First-principles data

r2SCAN meta-GGA predicts that Rh2Pd3 (R-3m) (at 4 GPa) has a volumetric change of -1.737 %.
r2SCAN meta-GGA predicts that Mo<sub>4</sub>Ti<sub>3</sub> (I4/mmm, #139) (at 5 GPa) has a volumetric change of -2.604 %.
r2SCAN meta-GGA gives In<sub>3</sub>BN<sub>2</sub>P<sub>2</sub> (P3m1, #156) (at 1.5 GPa) a volumetric change of -1.404 %.
HSE06 hybrid DFT predicts that Bi<sub>2</sub>Al<sub>3</sub>AgSe<sub>2</sub> (P-4m2, #115) (at 1 GPa) has a volumetric change of -1.948 %.
HSE06 hybrid DFT predicts that B8 barium oxide (at 4 GPa) has a volumetric change of -4.766 %.
r2SCAN meta-GGA gives Ge2Si3C2 (R3m) (at 1.5 GPa) a volumetric change of -1.302 %.
r2SCAN meta-GGA gives CuGe<sub>4</sub>Se<sub>3</sub>Te<sub>2</sub> (I4mm, #107) (at 4 GPa) a volumetric change of -6.994 %.
r2SCAN meta-GGA predicts that Cu<sub>2</sub>AgCl<sub>4</sub> (P-42m, #111) (at 2 GPa) has a volumetric change of -6.823 %.
DFT (PBEsol) predicts that GaRhRuMn (R3m, #160) (at 3 GPa) has a volumetric change of -1.254 %.
HSE06 hybrid DFT gives TiBi<sub>2</sub>SrO<sub>6</sub> (R3, #146) (at 6 GPa) a volumetric change of -7.112 %.
r2SCAN meta-GGA gives Ti4N3 (I4/mmm) (at 5 GPa) a volumetric change of -1.948 %.
r2SCAN+D3(BJ) gives ReF<sub>6</sub> (rhenium hexafluoride) (R-3, #148) (at 2 GPa) a volumetric change of -10.30 %.